{"formula": "short-circuited Mo(110)/HfO₂(001)/Mo(110) capacitor with a polar Pca2_1 film", "case": "8 cation planes thick, bcc Mo strained to fit the film, abrupt single-domain model, polarization counted from cubic fluorite, with 1/2 O removed for each outermost cation at its top interface, at the bottom electrode", "xc": "TASK on r2SCAN+rVV10 geometries", "remark": "the same calculation in r2SCAN+rVV10 missed its lab check; includes any change in the interface's bonding", "change in electron barrier height on polarisation reversal (pointing away from the electrode minus towards it) [eV]": -0.79}
{"formula": "monoclinic gallia", "case": "Sn_Ga–C_O complex, 0 charge state, total spin 1/2, 6-fold coordinated Ga site (mean Ga–O distance 2.00 Å) and 3-fold coordinated O site (mean O–Ga distance 1.87 Å), approximate point group Cs", "xc": "r2SCAN on HSE06 geometries", "remark": "this charge is never the stable one", "net spin magnetization summed over all C sites [electrons]": 0.82, "net spin magnetization summed over all Ga sites [electrons]": 0.01, "net spin magnetization summed over all O sites [electrons]": 0.16, "net spin magnetization summed over all Sn sites [electrons]": 0.01}
{"formula": "a shorted capacitor of polar (Pca21) Hf0.5Zr0.5O2 (001) on Ti-ended TiN(111) and under Mo(110)", "case": "8 cation planes thick, ordered alloy, rock-salt TiN and bcc Mo strained to fit the film, abrupt single-domain model, polarization counted from cubic fluorite", "xc": "RPBE on r2SCAN+rVV10 geometries", "remark": "not checked against measurements", "difference in electron barrier height averaged over both contacts (upward minus downward polarisation) [eV]": 0.36, "energy asymmetry between the polar states, E(P_up) − E(P_down) [J/m2]": -0.64}
{"formula": "alpha-quartz SiO2", "sg": "P3221", "case": "Ga on Si's site next to P on Si's site, charge +1, spin 1/2, about C1 symmetry, nucleus: Si with 4 O at 1.60 to 1.64 Å, 3.87 Å from the atom with the most spin", "xc": "hybrid DFT (HSE06)", "remark": "HSE06, which gave the structure, may spread the hole too far; the isotropic part lacks core polarization", "²⁹Si principal hyperfine coupling constant (smallest in magnitude) [MHz]": 2.66, "intermediate-magnitude principal value of the ²⁹Si hyperfine tensor [MHz]": 4.17, "²⁹Si HF tensor principal value A_ii (largest in magnitude) [MHz]": 4.26}
{"formula": "splitting of Si(OH)₃–CH₃ (a cluster mimicking low-k organosilica) at the Si–C bond by F⁻ in water", "case": "extra explicit waters: 4, etchant: 1 M, mechanism: associative", "xc": "DLPNO-CCSD(T)/CBS//B3LYP-D4 plus ωB97M-V/SMD solvation", "remark": "this method missed its lab check", "free energy of the pre-reaction complex with respect to the isolated reactants at 25 °C [kJ/mol]": 17.5, "relative Gibbs energy of TS1 (Si-F formation, 25 °C, separated reactants taken as zero) [kJ/mol]": 56.7, "ΔG(INT) vs. separated reactants (adduct, 25 °C) [kJ/mol]": 39.8, "ΔG‡(TS2) with respect to the separated reactants for Si–C scission with H transfer at 25 °C [kJ/mol]": 161.9, "ΔG of the product complex vs. separated reactants (25 °C) [kJ/mol]": -71.3}
{"formula": "a bilayer of ZrSSe (S-Zr-Se from the bottom) on ZrSe2 in AbC CbA stacking", "case": "sites lettered from the bottom, anions in capitals, strained to a common lattice", "xc": "HSE06-D3(BJ) on r2SCAN+rVV10 geometries", "remark": "not checked against measurements; sensitive to the layer spacing, which this method didn't relax", "relative energy ΔE (reference: AbC AcB stacking) [meV per unit cell]": 108.10}
{"formula": "Ga dangling-bond centre with two As and one O neighbours near the interface of Al₂O₃ and cation-terminated In₀.₅Ga₀.₅As(001)", "case": "0.5 Å into the In0.5Ga0.5As from interface 1, the upper cation-terminated (001) face of In0.5Ga0.5As against Al2O3, total charge 0, reaction: among the atoms of Ga• + HCl, a step that breaks As-In, In-O, O-Al and Cl-H and forms In-O, In-Cl, Ga-H and Al-O", "xc": "r2SCAN + harmonic transition-state theory", "remark": "one path at one site in one model; a more direct path may be much lower; an end point may not be fully relaxed; only H's modes are counted; no tunnelling; not checked against measurements", "ratio of reverse rate constants for H and D, k_r(H)/k_r(D), at 125 °C": 2.6, "ratio of reverse rate constants for H and D, k_r(H)/k_r(D), at 400 °C": 1.9}
{"formula": "monoclinic (P21/c) Hf0.5Zr0.5O2 with N on 3.12% of the anion sites and compensating vacancies on 1.56% of the O sites", "case": "clamped to the polar phase's (111) plane at +2% biaxial strain, in its own lowest orientation, one quasi-random Hf16Zr16O61N2 cell", "xc": "DFT-PBEsol", "remark": "not checked against measurements", "short lattice constant of the pseudocubic cell [Å]": 4.954, "intermediate pseudocubic lattice parameter [Å]": 5.115, "long-axis lattice parameter of the pseudocubic cell [Å]": 5.318}
{"formula": "cubic metallic silver (Ag)", "sg": "Fm3̄m", "case": "substitutional In-Ni pair (both on Ag sites), 108-site supercell, pair separation 5.03 Å, lattice-site separation 5.03 Å, 2 common host neighbors", "xc": "RPBE on rescaled r2SCAN geometries", "remark": "the same calculation in r2SCAN missed its lab check on indium's pairs in Cu and Ag; may not be converged with the k-mesh", "binding energy (positive for attraction) [eV]": -0.013}
{"formula": "gas-phase reaction CH2CHNCCH2 → CH2CNH + C2H2", "xc": "PBE0-D3(BJ)", "absolute value of the TS imaginary frequency [1/cm]": 1540, "d_TS(C-H), breaking bond [Å]": 1.288, "d_TS(C-N), breaking bond [Å]": 2.234, "transition-state N–H distance for the bond being formed [Å]": 1.428}
{"formula": "acetic acid adsorbed on AlN(0001), with three F for every four top Al atoms", "case": "molecular adsorption, coverage 1.00 nm⁻²", "xc": "RPBE-D3//r2SCAN+rVV10", "remark": "not checked against measurements; the slab has an unscreened polarization field; a bond of the surface opens", "adsorption energy, negative when adsorption is favourable [eV]": -2.59}
{"formula": "rock salt GaN with Li on 16.7% of the cation sites and Ta on 16.7% of the cation sites", "case": "stress-free, one quasi-random Ga32Li8Ta8N48 cell", "xc": "r2SCAN+rVV10", "average Bader charge of Ga [e]": 1.73, "average Bader charge of Ta [e]": 2.63, "average Bader charge of Li [e]": 0.89, "average Bader charge of N [e]": -1.74}
{"formula": "zinc-blende gallium monoarsenide", "case": "Vac_Ga–Te_As complex, charge -1, spin 1/2, about Cs symmetry, nucleus: As with 4 Ga at 2.45 to 2.48 Å, 4.06 Å from the atom with the most spin, mean of 2 alike", "xc": "PBEsol on HSE06 geometries", "remark": "sensitive to the k-mesh", "eQV_zz/h at the ⁷⁵As nucleus [MHz]": 8.24, "spin-up minus spin-down electron count in the atom's Voronoi cell [electrons]": 0.042}
{"formula": "wurtzite zinc monoxide", "sg": "P6₃mc", "case": "Li_Zn–Ag_Zn complex, charge -1, spin 1/2, about Cs symmetry, nucleus: Zn with 4 O at 1.92 to 1.98 Å, 3.21 Å from the atom with the most spin, mean of 2 alike", "xc": "r2SCAN on HSE06 geometries", "quadrupole coupling constant of ⁶⁷Zn [MHz]": -7.05, "spin-up minus spin-down electron count in the atom's Voronoi cell [electrons]": 0.003}
{"formula": "trigonal hafnium(IV) sulfide (HfS₂)", "sg": "P3̄m1", "case": "1T, (0001)[21̄1̄0] shear, other stresses relaxed", "xc": "optB88-vdW", "remark": "the indices depend on the axes' setting, which may be turned 180° about c from the usual one", "shear stress based on instantaneous area at a shear strain γ of 9.6% [GPa]": 0.50, "shear stress based on instantaneous area at a shear strain γ of 10.5% [GPa]": 0.48, "shear stress based on instantaneous area at a shear strain γ of 14% [GPa]": 0.35}
{"formula": "Ge atom dissolved interstitially in amorphous TiSi", "case": "relaxed from the largest voids, site-averaged", "xc": "RPBE on r2SCAN geometries", "remark": "the same calculation in r2SCAN missed its lab check; a learned potential made the glass; single hops understate the barrier to diffusion", "activation energy of the lowest-barrier elementary jump [eV]": 1.11, "solution energy at the easiest hop's saddle against bulk Ge [eV]": 1.63}